interstitially incorporated H close to where the SiO₂ film meets the 4H-SiC(11̄00) substrate, 1.8 Å into the 4H-SiC from interface 2, bonded to 1 Si at charge +1, bonded to 1 Si at charge -1 by HSE06 (remark: one site in one model; includes a wider rearrangement of the stack; involves a charge that breaks a bond of the interface's own; the defect moves or rebonds away from this site; this method missed its lab check; includes rebonding) => vertical level above valence band of 4H-SiC (charge 0 to +1) -0.19 eV, relaxation energy after the vertical transition (charge 0 to +1) 1.10 eV, mass-weighted displacement ΔQ between the charge states (+1/0) 5.3 amu^½ Å